{"compound": "rhombohedral EuLuSe2", "space_group": "R-3m, rhombohedral", "method": "r²SCAN", "ΔEf [eV/atom]": -2.1}
{"compound": "monoclinic ordered AuBSe1.5S0.5", "space_group": "C2, monoclinic", "method": "r²SCAN", "ΔEf [eV/atom]": 0.0}
{"compound": "Sr2BiSbS5", "space_group": "Cmc21", "method": "r2SCAN+rVV10", "ΔEf [eV/atom]": -1.2}
{"compound": "TiNbFeCo", "space_group": "F-43m", "method": "r²SCAN", "ΔEf [eV/atom]": -0.2}
{"compound": "KLiBaF4", "space_group": "Cmcm", "method": "r²SCAN", "ΔEf [eV/atom]": -3.5}
{"compound": "ZrFeAl5", "space_group": "P4/mmm", "method": "r²SCAN", "ΔEf [eV/atom]": -0.4}
{"compound": "monoclinic TiNi2Pt8", "space_group": "C2/m, monoclinic", "method": "r²SCAN", "ΔEf [eV/atom]": -0.4}
{"compound": "triclinic C7H10ClN3O3S", "space_group": "P-1, triclinic", "method": "r2SCAN+rVV10", "ΔEf [eV/atom]": -0.4}
{"compound": "Na2Ti(BO3)2", "space_group": "C2/m", "method": "r²SCAN", "ΔEf [eV/atom]": -2.7}
{"compound": "Ba2Cu3F10", "space_group": "C2/m", "method": "r²SCAN", "ΔEf [eV/atom]": -2.8}
{"compound": "trigonal CsCaUI6", "space_group": "P-31c, trigonal", "method": "r2SCAN+U", "ΔEf [eV/atom]": -1.6}
{"compound": "Y3Si2", "space_group": "P4/mbm", "method": "r²SCAN", "ΔEf [eV/atom]": -0.8}
{"compound": "rhombohedral PbHg2UO6", "space_group": "R-3, rhombohedral", "method": "r²SCAN", "ΔEf [eV/atom]": -1.7}
{"compound": "cubic Th", "space_group": "Im-3m, cubic", "method": "r²SCAN", "ΔEf [eV/atom]": 0.2}
{"compound": "Sc6PdSi2", "space_group": "P-62m", "method": "r²SCAN", "ΔEf [eV/atom]": -0.6}
{"compound": "orthorhombic Zr4V3Mn5", "space_group": "Amm2, orthorhombic", "method": "r²SCAN", "ΔEf [eV/atom]": -0.1}
{"compound": "triclinic C8H10F3N3O3", "space_group": "P-1, triclinic", "method": "r2SCAN+rVV10", "ΔEf [eV/atom]": -0.6}
{"compound": "BaPtGe2", "space_group": "Cmcm", "method": "r²SCAN", "ΔEf [eV/atom]": -0.8}
{"compound": "monoclinic C3H6N10O2", "space_group": "Pc, monoclinic", "method": "r2SCAN+rVV10", "ΔEf [eV/atom]": 0.0}
{"compound": "monoclinic Cs2Ag3Br5", "space_group": "C2/m, monoclinic", "method": "r2SCAN+rVV10", "ΔEf [eV/atom]": -1.1}
{"compound": "BaAgIn2Ge", "space_group": "I4mm", "method": "r²SCAN", "ΔEf [eV/atom]": -0.5}
{"compound": "monoclinic AuSnTe4", "space_group": "P2/m, monoclinic", "method": "r2SCAN+rVV10", "ΔEf [eV/atom]": -0.1}
{"compound": "ZrRuGa2", "space_group": "P21/m", "method": "r²SCAN", "ΔEf [eV/atom]": -0.6}
{"compound": "orthorhombic Ca2MnS3", "space_group": "Pnma, orthorhombic", "method": "r²SCAN", "ΔEf [eV/atom]": -1.9}